According to ωB97M-V/SMD//B3LYP-D4 with 12 explicit outer waters and a learned potential's vibrations, the aqueous conversion of [In(C2O4)(H2O)4]⁺ (octahedral, singlet, ligand bound by 2 carboxyl O) to [In(C2O4)(H2O)5]⁺ (pentagonal bipyramidal, singlet, ligand bound by 2 carboxyl O) (balanced by liquid water; ligand, in any protonation state: oxalate) (remark: not checked against measurements; unsure by about 10 kJ/mol) has a ΔG⦵ at 25 °C of 23.0 kJ/mol. According to HSE06 + one-dimensional multiphonon theory, an oxygen monovacancy adjacent to lanthanum incorporated on the hafnium sublattice in monoclinic HfO2 in P21/c, No. 14 (3-coordinate O site, mean O–Hf bond length 2.08 Å, spin-only moments 1 μB (charge 0) and 0 μB (charge -1)) (remark: other routes probably dominate; such values missed their lab check badly, and real capture can be far faster) has a direct NMP electron capture cross section, 300 K, charge state 0 of 9.3e-17 cm², a direct NMP electron capture cross section, 150 K, charge state 0 of 1.3e-16 cm², a direct NMP electron capture cross section, 450 K, charge state 0 of 7.6e-17 cm², a direct multiphonon electron capture coefficient at 300 K for the defect in charge state 0 of 8.7e-10 cm³/s and an Eσ for electron capture near 300 K, initial charge state q = 0 of -0.01 eV. According to ωB97M-V//ωB97X-D3(BJ), the gas-phase dissociation AlHFCl⁻ → AlHCl + F⁻ (remark: not checked against measurements) has a ΔE of dissociation at 0 K of 4.03 eV. At the PBEsol on HSE06 geometries level, the model's 2 Si atoms bonded to three N and one H in the amorphous Si3N4 in a stack of Si3N4 on polar Al0.25Ga0.75N surfaces (remark: atoms' shifts narrowly missed their lab check; one small model of the interface; the frozen core made Si's shifts 12% too large in test molecules) shows a site-averaged Si 2p XPS binding energy shift from the mean peak position inside the amorphous Si3N4 (initial-state approximation) of -0.41 eV, a lowest initial-state contribution to the silicon 2p chemical shift from the mean peak position inside the amorphous Si3N4 of -0.71 eV and a maximum Si 2p binding-energy shift in the initial-state approximation, referenced to the mean in the amorphous Si3N4 interior of -0.11 eV. At the r2SCAN+rVV10 level, the reaction O-Hf(NEtMe)3* + O3 → O-Hf(NEtMe)2(NMeCHMe-OOOH)* (oxidant's insertion; following O-H* + Hf(NEtMe)4 → O-Hf(NEtMe)3* + HNEtMe; the grafted Hf is bonded to one O and one OH of the surface) on α-cristobalite SiO2(101) with 4.9 single silanols per nm² (1.63 nm² cell) (remark: not checked against measurements; a higher saddle may lie on the way; a spin crossing wasn't calculated; an electron probably moves on adsorption; its electronic state is in doubt; one determinant describes ozone poorly; the surface has already gained unpaired spins) shows an activation energy from the adsorbed state of 0.65 eV and an Ea,overall (largest energy increase from any state to a later one) of 0.65 eV. At the PBEsol ΔSCF on r2SCAN+rVV10 geometries level, a surface Zr atom (bonded to 7 O; 1.4 Å below the surface's top heavy atom; one of 3 alike) of bare monoclinic ZrO2(-111) (remark: its lab check passed, but had no case like this; its calibration, in a metal, may not carry over; less sure for a transition metal in a compound) shows a Zr 3d5/2 core ionization energy (vacuum-level reference, calibrated using one measured peak) of 186.21 eV. At the HSE06 on r2SCAN geometries level, an In atom (neighbours O at 2.06, 2.07, 2.14, 2.14 and 2.20 Å; nearest metal Zn at 2.94 Å; 4.93 Å from the defect) at an O vacancy (charge +1; the missing O was bonded to 1 In and 3 Zn; nearest metals In at 1.8 Å, Zn at 2.2 Å, Zn at 2.4 Å, Zn at 2.5 Å and Ga at 3.5 Å) in amorphous InGaZnO4 (cooled at 270 K/ps) (remark: not checked against measurements; a learned potential made the glass; it may ionize in a larger cell; this method's Ga and In couplings were 30 to 70% too small in two measured radicals; the isotropic part lacks core polarization; this form is never the stable one in HSE06) shows an isotropic hyperfine constant A_iso of ¹¹⁵In of 85.0 MHz, a principal ¹¹⁵In hyperfine coupling constant of least magnitude of 83.0 MHz, an A_mid(¹¹⁵In) (hyperfine principal value of intermediate magnitude) of 84.0 MHz and a largest-magnitude eigenvalue of the In-115 hyperfine matrix of 89.0 MHz. According to rev-vdW-DF2, scission of surface-bound RuH2(PF3)3 into surface-bound RuH2(PF3)2 and PF3 on Ru(0001) (remark: this method puts whole depositions too far uphill; a ligand is bound by another atom than usual) has a ΔE_rxn (species adsorbed separately) of -0.32 eV.